vdW-DF3-opt1 predicts that the (100) surface of BaCoSi<sub>2</sub> (space group Pmmn, #59) (7.7-Å-thick slab) has a density of states within about 0.2 eV of the Fermi level of 0.879 states/eV per atom.
r²SCAN predicts that Hf incorporated on the La sublattice (HfLa) (next to 2 S, 1 Sn and 3 Te) in La<sub>6</sub>Sn<sub>2</sub>Te<sub>3</sub>S (space group P-1, #2) (1 of 18 replaced) has a density of states within about 0.4 eV of the Fermi level of 0.399 states/eV per atom.
MACE-MPA-0 (machine-learned potential) predicts that the (11-20) surface of Sr2Zn2GeSn (space group P-6m2) (4.5 Å film) has a surface energy of 0.74 J/m².
r²SCAN gives Zn incorporated on the vanadium sublattice (Zn<sub>V</sub>) (site 3 of 3) in BaV<sub>3</sub>O<sub>8</sub> (space group P2<sub>1</sub>/m, #11) (1 of 12 replaced) a lattice constant a of 7.434 Å, a lattice constant b of 5.510 Å, a lattice constant c of 8.261 Å, a mean distance from the doped site to its nearest neighbour of 1.953 Å and a change in volume per atom of 0.513 %.
GGA-PBEsol predicts that a neutral native Tl interstitial (Tl<sub>i</sub>) in pseudo-hollandite TlCr<sub>5</sub>Se<sub>8</sub> (28-atom cell, chemical potentials of the pure elements) (remark: doubtful: it relaxed to a cell whose proportions differ from the given one's by over 8%) has a formation energy of 1.16 eV.
rev-vdW-DF2 predicts that the (100) surface of Ti<sub>4</sub>Nb<sub>4</sub>Rh (space group I4/mmm, #139) (9.6-Å-thick slab) has a density of states within about 0.2 eV of the Fermi level of 1.211 states/eV per atom.
r2SCAN+SOC predicts that Ga substituting for Sn (site 2 of 4) in Sn2GeSi2 (space group P1) (1 in 12) (remark: doubtful: it includes the strain energy of another functional's geometry) has a substitution energy of -0.07 eV.
HISS gives the (100) surface of Sr<sub>2</sub>MnTeO<sub>6</sub> (space group I4/m, #87) (8.4-Å-thick slab) (remark: not the ground state; doubtful: the run may have ended in a false, metastable or unconverged electronic or spin state) a work function of 6.09 eV.
r²SCAN gives a neutral Se monovacancy (VSe) (site 5 of 5) in Cu<sub>2</sub>CdIn<sub>2</sub>Se<sub>5</sub> (space group P1, #1) (30 atoms per supercell) a mean outward shift of the defect site's first shell of neighbours of -0.067 Å and a largest shift of a host atom of 0.678 Å.
r²SCAN gives the (100) surface of Pb<sub>3</sub>SeTe<sub>2</sub> (space group Pmmn, #59) (8.9-Å-thick slab) a mean distance to the nearest neighbour of 2.953 Å, a distance between the film's outermost nuclei of 7.191 Å and a shortest distance between two atoms of 2.837 Å.
HSE06 predicts that the (100) surface of LaRh<sub>2</sub>P<sub>2</sub> (space group I4/mmm, #139) (6.2-Å-thick slab) has a density of states within about 0.2 eV of the Fermi level of 0.465 states/eV per atom.
LDA gives SrPdGa<sub>2</sub> (space group R-3m, #166) a density of states within about 0.2 eV of the Fermi level of 0.789 states/eV per atom and a mean Fermi velocity of 4.646 10⁵ m/s.
rev-vdW-DF2 predicts that the (100) surface of Rh<sub>2</sub>InSn (space group I4/mmm, #139) (8.7-Å-thick slab) has a work function of 4.79 eV.
rVV10 predicts that an atomically thin sheet of WMoSe<sub>2</sub>Te<sub>2</sub> (space group Cm, #8) (1 monolayer) has a cleavage energy of 0.44 J/m².
r²SCAN gives Hg4Sn2SiGeAs8 (space group Amm2) a density of 6.768 g/cm³, a mean distance to the nearest neighbour of 2.511 Å, a lattice constant a of 8.340 Å, a lattice constant b of 8.338 Å, a lattice constant c of 12.28 Å and a mean distance from Si to its 4 nearest neighbours of 2.400 Å.
GGA-PBEsol predicts that As incorporated on the O sublattice (As<sub>O</sub>) (site 1 of 4) in monoclinic lanthanum orthovanadate (1 of 16 replaced) has a net spin moment of the cell of 1 μB and a largest spin moment on one atom of 0.299 μB.